DFT results

r2SCAN+rVV10 gives a shorted capacitor of monoclinic (P21/c) Hf0.5Zr0.5O2 (001) between Ni(001) electrodes (8 cation planes thick, ordered alloy, clamped to the polar phase's lattice, twofold axis a along the polar phase's long axis, fcc Ni strained to fit the film, abrupt single-domain model, at the wider of its two interfaces) (remark: not checked against measurements) an interfacial O–Ni contact density (O in the film, Ni in the electrode) of 11.4 per nm², a shortest distance from a film oxygen atom to an electrode nickel atom of 1.93 Å, an avg. contact length, film O to electrode Ni of 1.97 Å, an interfacial Hf–Ni contact density (Hf in the film, Ni in the electrode) of 17.0 per nm², a shortest distance from a film hafnium atom to an electrode nickel atom of 2.60 Å and an avg. contact length, film Hf to electrode Ni of 3.16 Å.